Measurements on Mg2Si (Fm-3m) find a band gap of 0.78 eV (0 K).
Q: What does HSE06 give for cubic Mg2Si in Fm-3m?
A: The calculated largest Eg near the Fermi energy is 0.571 eV and the calculated energy separation between the highest filled and lowest empty states is 0.571 eV.

When undoped CdGeAs2 (I-42d) is measured, the band gap is 0.53 eV (0 K).
Q: What does HSE06 give for Pb substituting for Ge in chalcopyrite CdGeAs2 in I-42d (1 in 8)?
A: The calculated largest Eg near the Fermi energy is 0.280 eV and the calculated energy separation between the highest filled and lowest empty states is 0.280 eV.

Task: estimate the evGW@r2SCAN result for the point defect Pt_Li in orthorhombic NaLi2AsO4 in Pmn21 (Pt doping level: 12.5%).
Answer: calculated largest Eg near the Fermi energy 4.378 eV and calculated energy separation between the highest filled and lowest empty states 4.378 eV

Q: What does r2SCAN+rVV10 give for the neutral point defect Rb_i in tetragonal RbLaSiC4N8 in I-4 (30-site supercell)?
A: The calculated largest Eg near the Fermi energy is 4.529 eV and the calculated energy separation between the highest filled and lowest empty states is 0.000 eV.